{"compound": "amorphous InGaZnO4", "system": "O atom (bonded to 3 In and 1 Ga; 3.70 Å from the defect) at interstitial H (charge -1; as a hydroxyl; nearest metals Ga at 2.4 Å, Ga at 2.5 Å, Ga at 2.7 Å, In at 2.8 Å and Ga at 2.9 Å)", "method": "LAK on r2SCAN geometries", "remark": "such values missed their lab check; a learned potential made the glass; it may ionize in a larger cell; metals trap two of the electrons, and in HSE06 such forms are almost never as stable as charge +1", "¹⁷O quadrupole coupling C_Q (eQV_zz/h) [MHz]": -2.34}
{"compound": "amorphous InZnO_x (In/Zn = 1/2)", "system": "O atom (bonded to 2 In and 2 Zn; 3.30 Å from the defect) at interstitial H (charge -1; as H on metal; nearest metals Zn at 1.6 Å, In at 1.9 Å, Zn at 2.7 Å, Zn at 2.8 Å and Zn at 2.8 Å)", "method": "HSE06 on r2SCAN geometries", "remark": "such values missed their lab check; a learned potential made the glass; the structure isn't a minimum in HSE06; usually not the lowest form at this charge", "¹⁷O quadrupole coupling C_Q (eQV_zz/h) [MHz]": 2.92}
{"compound": "amorphous InZnO_x (In/Zn = 5/1)", "system": "O atom (bonded to 3 In; 3.40 Å from the defect) at interstitial H (charge -1; as H on metal; nearest metals In at 1.9 Å, In at 2.0 Å, In at 2.7 Å, In at 2.9 Å and In at 3.4 Å)", "method": "r2SCAN", "remark": "such values missed their lab check; a learned potential made the glass; usually not the lowest form at this charge; includes a lasting rearrangement of the glass", "¹⁷O quadrupole coupling C_Q (eQV_zz/h) [MHz]": 5.50, "electric-field-gradient (EFG) asymmetry η": 0.26}
{"compound": "amorphous 3:1:2 indium-gallium-zinc oxide", "system": "O atom (bonded to 2 In and 1 Ga at 1.82 to 2.12 Å), defect-free, quenched sample 1", "method": "r2SCAN", "remark": "such values missed their lab check; a learned potential made the glass", "¹⁷O quadrupole coupling C_Q (eQV_zz/h) [MHz]": 5.38, "electric-field-gradient (EFG) asymmetry η": 0.51}
{"compound": "amorphous InZnO_x (In/Zn = 1/1)", "system": "O atom (bonded to 1 In and 2 Zn; 3.48 Å from the defect) at an O vacancy (charge +2; the missing O was bonded to 1 In and 3 Zn; nearest metals Zn at 2.0 Å, Zn at 2.2 Å, Zn at 2.5 Å, In at 2.6 Å and Zn at 3.4 Å)", "method": "HSE06 on r2SCAN geometries", "remark": "such values missed their lab check; a learned potential made the glass", "¹⁷O quadrupole coupling C_Q (eQV_zz/h) [MHz]": 3.74}
{"compound": "amorphous InGaO_x (In/Ga = 1/2)", "system": "O atom (bonded to 2 In and 1 Ga; 2.37 Å from the defect) at interstitial H (charge -1; as a hydroxyl; nearest metals In at 2.6 Å, In at 2.7 Å, Ga at 2.9 Å, Ga at 3.0 Å and Ga at 3.2 Å)", "method": "r2SCAN", "remark": "such values missed their lab check; a learned potential made the glass; metals trap two of the electrons, and in HSE06 such forms are almost never as stable as charge +1; includes a lasting rearrangement of the glass", "¹⁷O quadrupole coupling C_Q (eQV_zz/h) [MHz]": 6.51, "electric-field-gradient (EFG) asymmetry η": 0.27}
{"compound": "amorphous 1:4:1 indium-gallium-zinc oxide", "system": "O atom (bonded to 2 Ga and 1 Zn; 2.92 Å from the defect) at an O vacancy (charge 0; the missing O was bonded to 1 In and 2 Ga; nearest metals Ga at 1.3 Å, Ga at 1.7 Å, In at 2.5 Å, Ga at 3.1 Å and Ga at 3.4 Å)", "method": "LAK on r2SCAN geometries", "remark": "such values missed their lab check; a learned potential made the glass; the sign means little, as η is near 1", "¹⁷O quadrupole coupling C_Q (eQV_zz/h) [MHz]": -4.25}
{"compound": "amorphous 1:3:6 indium-gallium-zinc oxide", "system": "O atom (bonded to 1 Ga and 3 Zn; 3.00 Å from the defect) at interstitial H (charge -1; as H on metal; nearest metals Zn at 1.6 Å, Zn at 1.7 Å, Zn at 2.7 Å, Zn at 3.0 Å and Zn at 3.0 Å)", "method": "r2SCAN", "remark": "such values missed their lab check; a learned potential made the glass; usually not the lowest form at this charge; the sign means little, as η is near 1", "¹⁷O quadrupole coupling C_Q (eQV_zz/h) [MHz]": 1.66, "electric-field-gradient (EFG) asymmetry η": 0.96}
{"compound": "amorphous 2:1:1 indium-gallium-zinc oxide", "system": "O atom (bonded to 1 In, 1 Ga and 1 Zn; 3.82 Å from the defect) at interstitial H (charge -1; as a hydroxyl; nearest metals In at 2.6 Å, In at 2.6 Å, Ga at 2.6 Å, In at 3.0 Å and In at 3.1 Å)", "method": "LAK on r2SCAN geometries", "remark": "such values missed their lab check; a learned potential made the glass; it may ionize in a larger cell; metals trap two of the electrons, and in HSE06 such forms are almost never as stable as charge +1; includes a lasting rearrangement of the glass", "¹⁷O quadrupole coupling C_Q (eQV_zz/h) [MHz]": 5.08}
{"compound": "amorphous InZnO_x (In/Zn = 1/3)", "system": "O atom (bonded to 1 In and 3 Zn at 1.92 to 2.16 Å), defect-free, quenched sample 2", "method": "LAK on r2SCAN geometries", "remark": "such values missed their lab check; a learned potential made the glass", "¹⁷O quadrupole coupling C_Q (eQV_zz/h) [MHz]": -0.90}
{"compound": "amorphous 2:3:1 indium-gallium-zinc oxide", "system": "O atom (bonded to 2 In and 1 Ga; 3.86 Å from the defect) at interstitial H (charge +1; as a hydroxyl; nearest metals Ga at 2.4 Å, In at 2.6 Å, In at 2.9 Å, Zn at 3.0 Å and Ga at 3.1 Å)", "method": "r2SCAN", "remark": "such values missed their lab check; a learned potential made the glass; includes a lasting rearrangement of the glass", "¹⁷O quadrupole coupling C_Q (eQV_zz/h) [MHz]": 4.83, "electric-field-gradient (EFG) asymmetry η": 0.41}
{"compound": "amorphous Ga-Zn oxide (Ga:Zn = 1:2)", "system": "O atom (bonded to 1 Ga and 3 Zn; 3.98 Å from the defect) at interstitial H (charge -1; as a hydroxyl; nearest metals Zn at 2.4 Å, Ga at 2.4 Å, Zn at 2.4 Å, Zn at 2.7 Å and Zn at 2.7 Å)", "method": "LAK on r2SCAN geometries", "remark": "such values missed their lab check; a learned potential made the glass; metals trap two of the electrons, and in HSE06 such forms are almost never as stable as charge +1", "¹⁷O quadrupole coupling C_Q (eQV_zz/h) [MHz]": -2.63}
{"compound": "amorphous 2:2:1 indium-gallium-zinc oxide", "system": "O atom (bonded to 2 In and 1 Ga at 1.92 to 2.10 Å), defect-free, quenched sample 3", "method": "LAK on r2SCAN geometries", "remark": "such values missed their lab check; a learned potential made the glass", "¹⁷O quadrupole coupling C_Q (eQV_zz/h) [MHz]": 4.16}
{"compound": "amorphous 1:3:2 indium-gallium-zinc oxide", "system": "O atom (bonded to 1 In, 1 Ga and 1 Zn; 3.79 Å from the defect) at interstitial H (charge -1; as a hydroxyl; nearest metals Ga at 2.4 Å, Zn at 2.6 Å, In at 3.0 Å, Ga at 3.1 Å and Zn at 3.3 Å)", "method": "HSE06 on r2SCAN geometries", "remark": "such values missed their lab check; a learned potential made the glass; metals trap two of the electrons, and in HSE06 such forms are almost never as stable as charge +1; includes a lasting rearrangement of the glass", "¹⁷O quadrupole coupling C_Q (eQV_zz/h) [MHz]": 6.08}
{"compound": "amorphous GaZnO_x (Ga/Zn = 2/1)", "system": "O atom (bonded to 2 Ga and 1 Zn; 2.44 Å from the defect) at interstitial H (charge -1; as H on metal; nearest metals Ga at 1.6 Å, Ga at 1.9 Å, Ga at 2.6 Å, Zn at 2.7 Å and Zn at 3.2 Å)", "method": "HSE06 on r2SCAN geometries", "remark": "such values missed their lab check; a learned potential made the glass; usually not the lowest form at this charge", "¹⁷O quadrupole coupling C_Q (eQV_zz/h) [MHz]": 4.99}
{"compound": "amorphous InGaO_x (In/Ga = 3/1)", "system": "O atom (bonded to 3 In and 1 Ga; 3.22 Å from the defect) at interstitial H (charge -1; as H on metal; nearest metals In at 1.8 Å, In at 2.0 Å, Ga at 2.8 Å, In at 3.0 Å and Ga at 3.1 Å)", "method": "HSE06 on r2SCAN geometries", "remark": "such values missed their lab check; a learned potential made the glass; usually not the lowest form at this charge", "¹⁷O quadrupole coupling C_Q (eQV_zz/h) [MHz]": 1.73}
{"compound": "amorphous Ga2O3", "system": "O atom (bonded to 3 Ga at 1.81 to 1.88 Å), defect-free, quenched sample 3", "method": "LAK on r2SCAN geometries", "remark": "such values missed their lab check; a learned potential made the glass", "¹⁷O quadrupole coupling C_Q (eQV_zz/h) [MHz]": 4.88}